DFT results

With GGA-PBEsol, we obtain for the point defect Al_Ga (q = 0) in rhombohedral GaAlO3 [R-3] (40-atom supercell) a mean outward shift of the defect site's first shell of neighbours of -0.051 Å and a largest shift of a host atom of 0.064 Å.

Calculations on the point defect Vac_Sn (q = 0) (site 2 of 3) in trigonal SnSiC2 [P3m1] (36-atom supercell) with GGA-PBE yield a mean outward shift of the defect site's first shell of neighbours of -0.012 Å and a largest shift of a host atom of 0.192 Å.

With GGA-PBEsol, we obtain for the point defect Al_Ga (q = 0) in tetragonal AlGaF6 [P4/mmm] (32-atom supercell) a mean outward shift of the defect site's first shell of neighbours of -0.060 Å and a largest shift of a host atom of 0.063 Å.

With rVV10, we obtain for the point defect Va_Te (q = 0) (site 1 of 3) in trigonal VMoSTe3 [P3m1] (24-atom supercell) a mean outward shift of the defect site's first shell of neighbours of 0.420 Å and a largest shift of a host atom of 1.210 Å.

With PBE+D3(BJ), we obtain for the point defect Vac_S (q = 0) in CdI2-type hafnium disulphide (+3% biaxial strain in the (0001) plane, 27-atom supercell) a mean outward shift of the defect site's first shell of neighbours of 0.340 Å and a largest shift of a host atom of 0.340 Å.

Calculations on the point defect Vac_Zn (q = 0) (site 1 of 3) in trigonal MgZn3O4 [P3m1] (32-atom supercell) with GGA-PBE yield a mean outward shift of the defect site's first shell of neighbours of 0.188 Å and a largest shift of a host atom of 0.295 Å.

Calculations on the point defect Vac_Hf (q = 0) (site 2 of 3) in monoclinic Hf3Zr2CN4 [Cm] (30-atom supercell) with GGA-PBEsol yield a mean outward shift of the defect site's first shell of neighbours of 0.107 Å and a largest shift of a host atom of 0.147 Å.

Calculations on a neutral Ta vacancy in Li2BaTa2O7 [I4/mmm] (24-atom cell) with GGA-PBEsol yield a mean outward shift of the defect site's first shell of neighbours of 0.091 Å and a largest shift of a host atom of 0.240 Å.

Calculations on a neutral W-on-Mo antisite in W2MoC3 [P-6m2] (24-atom cell) with r²SCAN yield a mean outward shift of the defect site's first shell of neighbours of -0.004 Å and a largest shift of a host atom of 0.005 Å.

With GGA-PBEsol, we obtain for a neutral O vacancy (4-fold site) in CsW3O9 [P6/mmm] (26-atom cell) a mean outward shift of the defect site's first shell of neighbours of 0.458 Å and a largest shift of a host atom of 0.822 Å.

With GGA-PBEsol, we obtain for the point defect Va_V (q = 0) in cubic Cr2VO4 [Fd-3m] (28-atom supercell) a mean outward shift of the defect site's first shell of neighbours of 0.131 Å and a largest shift of a host atom of 0.133 Å.

Calculations on the point defect Vac_Hf (q = 0) in tetragonal Hf2ZrTiO8 [I-42m] (24-atom supercell) with GGA-PBE yield a mean outward shift of the defect site's first shell of neighbours of 0.365 Å and a largest shift of a host atom of 0.838 Å.